Computed values

WC predicts that Ti substituting for V (13-fold site) in a sheet of V3S2 (6.67% Ti) (remark: doubtful) has a work function of 4.35 eV.
optB88-vdW gives the (110) surface of Ca2PtAu (P21/m) (10.2 Å film) a work function of 4.25 eV.
r2SCAN+SOC predicts that a (1 1 0)-oriented Ga₄Rh₅Ta surface (P4/mmm, #123) (8.3 Å film) has a work function of 4.76 eV.
HSE06 hybrid DFT predicts that a (0 0 1)-oriented SnNb surface (Cmcm, #63) (17.7 Å film) has a work function of 3.75 eV.
BEEF-vdW predicts that a slab model of the (11-20) surface of CuRu (about 8 Å thick, with Ir for the outermost Ru) has a work function of 4.92 eV.
HSEsol predicts that a (0 1 0)-oriented AuCoHf₂ surface (P2₁/m, #11) (6.2 Å film) has a work function of 4.00 eV.
HSEsol predicts that a (1 1 0)-oriented Al₃Rh₂Mn surface (P4/mmm, #123) (8.3 Å film) (remark: doubtful) has a work function of 4.92 eV.
optPBE-vdW predicts that a (0 1 0)-oriented VNbHf₂N₄ surface (Cm, #8) (4.7 Å film) has a work function of 3.88 eV.